With WC, we obtain for La<sub>4</sub>PoTe<sub>3</sub> (Pm-3m, cubic) (remark: doubtful: it includes the strain energy of another functional's geometry) an energy of mixing from LaPo and LaTe in the Fm-3m structure of 6.001 meV/atom.

With DFT-r2SCAN, we obtain for the Au<sub>i</sub><sup>0</sup> defect in FrAuSe (Cmcm, orthorhombic) (24-atom supercell) a largest shift of a host atom of 0.548 Å.